Calculations on monoclinic ordered Si₀.₅Ge₀.₅ [Cm, #8] with DFT (r2SCAN) yield a volume of 21 Å^3/atom.
Calculations on tetragonal Ba₃TaTi₂O₉ [P4/mmm, #123] (-1.5% uniaxial deformation along [100]) with SevenNet-l3i5 (machine-learned potential) yield a volume of 14 Å^3/atom.
With rev-vdW-DF2, we obtain for orthorhombic PbGeS₂ [Pmc2₁, #26] (-1.5% uniaxial deformation along [100]) a volume of 23 Å^3/atom.
With DFT (LDA), we obtain for rhombohedral Cs₂LiLuCl₆ [R3̄m, #166] (+2.4% uniaxial deformation along [112̄0]) a volume of 26 Å^3/atom.